First-principles data

Crystal & Space group & Functional & Resistivity–mean free path product along the worst axis [×10⁻¹⁶ Ω m²] \\
\hline
La2EuSi2 & P4/mbm & r2SCAN & 38.0 \\